## Si3N4 capped with SiO2, N atom (bonded to 3 Si at 1.75 to 1.76 Å; 4.8 Å from the defect's centre; 5.0 Å into the amorphous Si3N4 from the other interface) at an N vacancy (charge -3; 6.2 Å into the amorphous Si3N4 from the interface) in a stack
PBEsol ΔSCF on HSE06 geometries results
remark: atoms' shifts narrowly missed their lab check; one small model of the interface; not converged with the cell's size
EB − ⟨EB⟩ for N 1s (average taken inside the amorphous Si3N4 without the defect): -1.04 eV
ΔE_init(N 1s) relative to the mean binding energy inside defect-free a-Si3N4: -1.01 eV
final-state contribution to the N 1s core-level shift relative to the mean line inside defect-free amorphous Si3N4: -0.03 eV

## hydroxylated α-Al2O3(0001) surface with 15.3 bridging OH groups per nm², N atom (in C8H24N4Ta; bonded to 2 C and Ta; accepting an H bond from O; one of 4 alike) of the adsorbed product of the step O-H* + Ta(NMe2)5 → O-Ta(NMe2)4* + HNMe2, coverage 0.73 per nm²
r²SCAN ΔSCF on r²SCAN+rVV10 geometries results
remark: not checked against measurements; the product may have lower forms
N 1s binding energy shift with respect to N bonded to 2 C and Ta in gaseous pentakis(dimethylamido)tantalum, average of 5 such atoms: -1.13 eV
N 1s ΔEi, initial-state part, relative to N bonded to 2 C and Ta in gaseous Ta(NMe2)5, averaged over 5 such atoms: -0.43 eV
ΔEFS, final-state part of the N 1s CLS referenced to N bound to 2 C and Ta in gaseous Ta(N(CH3)2)5, mean of 5 such atoms: -0.70 eV

## hydroxylated m-HfO2(-111) slab with 2.3 singly coordinated and 2.3 bridge-bonded OH groups per nm² of surface, N atom (bonded to 2 C and Sn; N-C 1.44 to 1.45 Å, N-Sn 2.08 Å) of intact adsorbed Sn(NMe2)4, coverage 0.76 per nm²
PBEsol ΔSCF on r²SCAN+rVV10 geometries results
remark: not checked against measurements; at best metastable, as a reacted form is lower
N 1s core-electron binding energy shift (ΔCEBE) relative to N attached to 2 C and one Sn in gaseous Sn(N(CH3)2)4: -1.05 eV

## coherently strained Al0.25Ga0.75N on GaN(0001), N atom (bonded to 1 H at 1.00 Å and 3 Ga at 1.95 Å; bonded to the added H; 1.2 Å into the Al0.25Ga0.75N from the interface at the Ga face (0001) of GaN) at interstitial H (charge +1; 0.2 Å into the Al0.25Ga0.75N from the interface at the Ga face (0001) of GaN) in a stack
PBEsol ΔSCF on HSE06 geometries results
remark: atoms' shifts narrowly missed their lab check; one small model of the interface; the alloy is an ordered stand-in; includes this model's interface dipole
N 1s binding energy shift referenced to the average in the interior of defect-free GaN: 1.11 eV
initial-state contribution to the N 1s core-level shift relative to the mean line position inside defect-free GaN: 0.72 eV
final-state contribution to the N 1s binding-energy shift relative to the mean line inside defect-free GaN: 0.39 eV

## silanol-terminated SiO2 (α-cristobalite, (101) face) with 4.9 single ≡Si–OH sites per nm², N atom (in C7H14HfN3; bonded to 2 H, N and Hf) of the adsorbed product of the step O-Hf(C5H5)(NMe2)2* + N2H4 → O-Hf(C5H5)(NMe2)(NHNH2)* + HNMe2 (earlier: HfCp(NMe2)3 binds at O-H and loses NMe2 as HNMe2), coverage 0.61 per nm²
r²SCAN ΔSCF on r²SCAN+rVV10 geometries results
remark: not checked against measurements; the product may have lower forms
N 1s binding energy shift relative to N bonded to 2 H and N in gas-phase N2H4: 0.80 eV
initial-state N 1s binding energy shift with respect to N bound to 2 H and another N in gaseous N2H4: 2.41 eV
core-hole screening contribution to the N 1s binding energy shift with respect to N bound to 2 H and another N in gaseous N2H4: -1.61 eV

## hydroxylated (001) surface of anatase TiO2 with 4.7 terminal OH groups per nm², N atom (bonded to 2 H and C, and to Ti of the surface) of intact adsorbed BuNH2, coverage 0.78 per nm²
HSE06 ΔSCF on r²SCAN+rVV10 geometries results
remark: not checked against measurements; the real surface's full reconstruction is left out; at best metastable, as a reacted form is lower
core-level N 1s binding-energy shift (relative to N bonded to 2 H and C in gaseous BuNH2): 0.63 eV

## Si3N4 on polar-face GaN, N atom (bonded to 3 Si at 1.74 to 1.87 Å; 3.5 Å from the defect's centre; 3.7 Å into the amorphous Si3N4 from the interface at the Ga face (0001) of GaN) at an N vacancy (charge -1; 5.3 Å into the amorphous Si3N4 from the interface at the N face (000-1) of GaN) in a stack
PBEsol ΔSCF on HSE06 geometries results
remark: atoms' shifts narrowly missed their lab check; one small model of the interface
N 1s core-level shift relative to the same atom in the defect-free structure: -0.32 eV
initial-state component of the N 1s CLS vs. the same atom in the defect-free cell: -0.29 eV
final-state term of ΔEB(N 1s) relative to the same atom in the defect-free model: -0.03 eV

## wurtzite AlN (No. 186), nearest-neighbor Ga_Al–B_Al pair, charge 0, atom: N with 1 B at 1.67 Å, 2 Al at 1.93 Å and 1 Ga at 1.99 Å, 1.7 Å from the defect
r²SCAN ΔSCF results
remark: such values missed their lab check
ΔEB(N 1s) relative to the perfect crystal: 0.33 eV
initial-state component of the nitrogen 1s XPS chemical shift, referenced to the defect-free host: 0.61 eV
final-state term of the N 1s CLS (referenced to the defect-free bulk): -0.28 eV

## Si3N4 on polar-face Al0.25Ga0.75N, N atom (bonded to 3 Si at 1.71 to 1.77 Å; 5.1 Å from the defect's centre; 3.9 Å into the amorphous Si3N4 from the interface at the metal face (0001) of Al0.25Ga0.75N) at an N vacancy (charge +1; 1.2 Å into the amorphous Si3N4 from the interface at the metal face (0001) of Al0.25Ga0.75N) in a stack
PBEsol ΔSCF on HSE06 geometries results
remark: atoms' shifts narrowly missed their lab check; one small model of the interface
N 1s core-level shift relative to the same atom in the defect-free structure: 0.29 eV
initial-state component of the N 1s CLS vs. the same atom in the defect-free cell: 0.31 eV
final-state term of ΔEB(N 1s) relative to the same atom in the defect-free model: -0.02 eV

## clean Cu(111), N atom (bonded to 2 C and Ti, and to Cu of the surface; one of 2 alike) of intact adsorbed Ti(NMe2)4, coverage 0.67 per nm²
RPBE ΔSCF on r²SCAN+rVV10 geometries results
remark: not checked against measurements
N 1s BE shift vs. N bonded to 2 C and Ti in Ti(NMe2)4(g) (adsorbate-free surface WF added): 0.27 eV

## h-BN (No. 194), nearest-neighbor v_N–C_B pair, at the measured lattice, charge -2, atom: N with 2 B at 1.44 to 1.49 Å and 1 C at 1.85 Å, 1.3 Å from the defect
HSE06 ΔSCF on r²SCAN geometries results
remark: such values missed their lab check
ΔEB(N 1s) relative to the perfect crystal: -2.04 eV

## β-Si3N4(0001) surface with 6.0 NH2 and 6.0 NH groups per nm², N atom (in C8H24N4Ta; bonded to 2 C and Ta; accepting an H bond from N; one of 4 alike) of the adsorbed product of the step N-H* + Ta(NMe2)5 → N-Ta(NMe2)4* + HNMe2, coverage 0.67 per nm²
PBEsol ΔSCF on r²SCAN+rVV10 geometries results
remark: not checked against measurements; the product may have lower forms
N 1s binding energy shift with respect to N bonded to 2 C and Ta in gaseous pentakis(dimethylamido)tantalum, average of 5 such atoms: -1.26 eV

## (0001)-oriented wurtzite-phase ZnO, surface-hydroxylated to 5.6 bridging OH groups/nm², N atom (in C6H18HfN3; bonded to 2 C and Hf, and to Zn of the surface; one of 2 alike) of the adsorbed product of the step O-H* + Hf(NMe2)4 → O-Hf(NMe2)3* + HNMe2, coverage 0.92 per nm²
PBEsol ΔSCF on r²SCAN+rVV10 geometries results
remark: not checked against measurements; the slab has an unscreened polarization field; the product may have lower forms
core-level shift (CLS) of N 1s referenced to the N atom with 2 C and one Hf as nearest neighbors in an isolated Hf(NMe2)4 molecule: -1.78 eV

## hexagonal GaN, nearest-neighbor v_N–Sc_Ga pair, charge +1, atom: N with 3 Ga at 1.95 Å and 1 Sc at 2.06 Å, 2.1 Å from the defect
PBEsol ΔSCF on r²SCAN geometries results
remark: such values missed their lab check
ΔEB(N 1s) relative to the perfect crystal: 0.07 eV

## amorphous InGaZnO4 with a surface OH density of 6.9 nm⁻², N atom (in C4H12N2Zr; bonded to 2 C and Zr) of the adsorbed product of the step O-H* + O-Zr(NMe2)3* → (O)2Zr(NMe2)2* + HNMe2 (earlier: Zr(NMe2)4 binds at O-H and loses NMe2 as HNMe2), coverage 0.86 per nm²
r²SCAN ΔSCF on r²SCAN+rVV10 geometries results
remark: not checked against measurements; one small patch, and a learned potential made the glass; the surface is metastable, as it has a lower form; the product may have lower forms
N 1s core-level shift relative to N bonded to 2 C and Zr in gas-phase Zr(NMe2)4: -0.62 eV
initial-state contribution to the N 1s core-level shift relative to N bonded to 2 C and Zr in gas-phase Zr(NMe2)4: 0.21 eV
final-state (screening) part of the N 1s shift relative to N bonded to 2 C and Zr in gaseous Zr(NMe2)4: -0.83 eV

## clean NiAl(110) surface, N atom (bonded to 2 H and C, and to Al of the surface) of intact adsorbed EtNH2, coverage 1.08 per nm²
r²SCAN ΔSCF on r²SCAN+rVV10 geometries results
remark: not checked against measurements
core-level N 1s binding-energy shift (relative to N bonded to 2 H and C in gaseous EtNH2, after adding the adsorbate-free surface's work function): 0.21 eV
initial-state part of the N 1s shift (relative to N bonded to 2 H and C in gaseous EtNH2, after adding the adsorbate-free surface's work function): 3.05 eV
final-state (screening) part of the N 1s shift (relative to N bonded to 2 H and C in gaseous EtNH2, after adding the adsorbate-free surface's work function): -2.84 eV

## bixbyite-phase In2O3(111) after hydroxylation, with 3.4 OH/nm² in bridging positions, N atom (in C8H25HfN4; bonded to 2 C and Hf; one of 2 alike) of reacted Hf(NMe2)4 (turned into C8H25HfN4 (with H from the slab, on In and O)), coverage 0.56 per nm²
HSE06 ΔSCF on r²SCAN+rVV10 geometries results
remark: not checked against measurements; other products may be lower
core-level shift (CLS) of N 1s referenced to the N atom with 2 C and one Hf as nearest neighbors in an isolated Hf(NMe2)4 molecule: -1.31 eV

## SiO2 on polar-face GaN, N atom (bonded to 4 Ga at 1.87 to 1.98 Å; 2.0 Å from the defect's centre; 1.6 Å into the GaN from the interface at the Ga face (0001) of GaN) at a Ga dangling bond (backed by three N) (charge 0; spin moment 1 μB; 0.7 Å into the GaN from the interface at the Ga face (0001) of GaN) in a stack
PBEsol ΔSCF on HSE06 geometries results
remark: atoms' shifts narrowly missed their lab check; one small model of the interface; the mean of any spin-split line
N 1s binding energy shift referenced to the average in the interior of defect-free GaN: -0.53 eV

## clean TiN(100) surface, N atom (in C6H18N3Zr; bonded to 2 C and Zr) of the adsorbed product of the step Zr(NMe2)4 → Zr(NMe2)3* + NMe2*, coverage 0.86 per nm²
r²SCAN ΔSCF on r²SCAN+rVV10 geometries results
remark: not checked against measurements; the program warned about the relaxation's electronic state; the product may have lower forms; the hole is probably overscreened in this small cell
N 1s XPS chemical shift vs. N bonded to 2 C and Zr in gas-phase Zr[N(CH3)2]4 (adsorbate-free surface work function added): -1.14 eV
final-state (screening) part of the N 1s shift (relative to N bonded to 2 C and Zr in gaseous Zr(NMe2)4, after adding the adsorbate-free surface's work function): -1.75 eV

## H/Ru(0001) (1 ML, fcc hollow), N atom (in C12H31MoN4, which has no bond to the surface; bonded to C and Mo; one of 2 alike) of reacted Mo(NtBu)2(NMe2)2 (turned into C12H31MoN4 (with H from the slab, with no bond to the surface)), coverage 0.63 per nm²
PBEsol ΔSCF on r²SCAN+rVV10 geometries results
remark: not checked against measurements; other products may be lower; a charge-transfer final state, so the main line may lie higher
core-level N 1s binding-energy shift (relative to N bonded to C and Mo in gaseous Mo(NtBu)2(NMe2)2, after adding the adsorbate-free surface's work function): 0.56 eV

## C (Fd-3m), N on C's site next to Sn on C's site, charge -1, atom: N with 2 C at 1.35 Å and 1 Sn at 1.84 Å, part of the defect
HSE06 ΔSCF on r²SCAN geometries results
remark: such values missed their lab check; one k-point can split like atoms by about 0.3 eV
N 1s core-level binding energy shift relative to substitutional N on the C site in charge state +1: -7.47 eV

## Si3N4 on (111)-oriented Si, N atom (bonded to 3 Si at 1.69 to 1.77 Å; 3.5 Å from the defect's centre; 0.7 Å into the amorphous Si3N4 from the interface) at an N vacancy (charge +1; 1.2 Å into the amorphous Si3N4 from the interface) in a stack
HSE06 ΔSCF results
remark: atoms' shifts narrowly missed their lab check; one small model of the interface; atoms move off their sites
N 1s core-level shift relative to the same atom in the defect-free structure: 0.45 eV

## bare NiSi(010), in the setting Pnma, whose b is the shortest axis, N atom (bonded to 2 C and Hf, and to Si of the surface; one of 2 alike) of intact adsorbed Hf(NEtMe)4, coverage 0.44 per nm²
r²SCAN ΔSCF on r²SCAN+rVV10 geometries results
remark: not checked against measurements; the thin slab distorts; the surface is metastable, as it has a lower form
core-level N 1s binding-energy shift (relative to N bonded to 2 C and Hf in gaseous Hf(NEtMe)4, after adding the adsorbate-free surface's work function): 1.39 eV
initial-state part of the N 1s shift (relative to N bonded to 2 C and Hf in gaseous Hf(NEtMe)4, after adding the adsorbate-free surface's work function): 3.42 eV
final-state (screening) part of the N 1s shift (relative to N bonded to 2 C and Hf in gaseous Hf(NEtMe)4, after adding the adsorbate-free surface's work function): -2.03 eV

## monoclinic ZrO2 (P21/c), Ge on Zr's site next to N on O's site, charge +1, on the O site with 3 Zr at 2.05 to 2.16 Å, atom: N with 1 O at 1.49 Å, 1 Ge at 1.88 Å and 2 Zr at 2.26 to 2.44 Å, part of the defect
HSE06 ΔSCF on r²SCAN geometries results
remark: such values missed their lab check
N 1s core-level binding energy shift relative to substitutional N on the O site in charge state -1: 3.52 eV